Formula	Symmetry	Case	Method	Remark	Result
Nb6GaSn	Pm-3	on the lattice of Nb6GaGe	GGA-PBEsol	-	density of states within about 0.2 eV of the Fermi level 1.390 states/eV per atom
Nb3W4Mo	P4/mmm	-	DFT-LDA	-	density of states within about 0.2 eV of the Fermi level 0.498 states/eV per atom
Ti2Ta3Nb3	Immm	-	SG4	-	density of states within about 0.2 eV of the Fermi level 1.579 states/eV per atom
Ti5W	P6/mmm	-	optB88-vdW	-	density of states within about 0.2 eV of the Fermi level 1.147 states/eV per atom
VClBr3	Pmn21	under 1 GPa pressure	DFT-LDA	-	density of states within about 0.2 eV of the Fermi level 0.912 states/eV per atom; spin polarisation near the Fermi level 100 %; largest spin moment on one atom 1.045 μB
Sc4AuCu2Zn	R-3m	-	r2SCAN meta-GGA	-	density of states within about 0.2 eV of the Fermi level 0.667 states/eV per atom; shear modulus (Hill average) 43.77 GPa; Young's modulus (Hill average) 114.1 GPa; elastic constant C11 164.6 GPa; elastic constant C12 67.92 GPa; elastic constant C13 58.69 GPa
Zn2GePbAs4	I-42m	-	GGA-PBEsol	-	density of states within about 0.2 eV of the Fermi level 0.089 states/eV per atom
HfCu2Zn	P4/mmm	at the lattice parameters of TiCu2Zn	BEEF-vdW	doubtful: it relaxed to a cell whose proportions differ from the given one's by over 8%	density of states within about 0.2 eV of the Fermi level 0.580 states/eV per atom; mean Fermi velocity 6.051 10⁵ m/s
Hf2NbMo3	R-3m	ε_biax = -1% in the (0001) plane	r2SCAN meta-GGA	-	density of states within about 0.2 eV of the Fermi level 0.558 states/eV per atom; energy relative to the unstrained cell 3.841 meV/atom; mean in-plane stress, positive in tension -3.285 GPa
Ti2MnSe3S3	Cm	-	rVV10	-	density of states within about 0.2 eV of the Fermi level 0.241 states/eV per atom; spin polarisation near the Fermi level -29.39 %; largest spin moment on one atom 2.763 μB
Co3CuAl4	P3m1	-	v2-sregTM	-	density of states within about 0.2 eV of the Fermi level 0.576 states/eV per atom; spin polarisation near the Fermi level -33.40 %; largest spin moment on one atom 1.654 μB
IrSn2	Fm-3m	-	LAK	-	density of states within about 0.2 eV of the Fermi level 0.401 states/eV per atom; mean Fermi velocity 8.135 10⁵ m/s
Pd2NiSi2	P3m1	-	GAM	doubtful: it relaxed to a cell whose proportions differ from the given one's by over 8%	density of states within about 0.2 eV of the Fermi level 0.823 states/eV per atom
Zr3PtNiCuAl3	P-6	-	HSE06 hybrid DFT	-	density of states within about 0.2 eV of the Fermi level 0.384 states/eV per atom; shear modulus (Hill average) 67.49 GPa; Young's modulus (Hill average) 175.4 GPa; elastic constant C11 231.1 GPa; elastic constant C12 83.94 GPa; elastic constant C13 127.1 GPa
LaAg2Sn2	I4/mmm	-	SCAN+rVV10	-	density of states within about 0.2 eV of the Fermi level 0.251 states/eV per atom
Ti2Pd3Au4	C2/m	at the lattice parameters of Hf2Pd3Au4	HSE06 hybrid DFT	-	density of states within about 0.2 eV of the Fermi level 0.310 states/eV per atom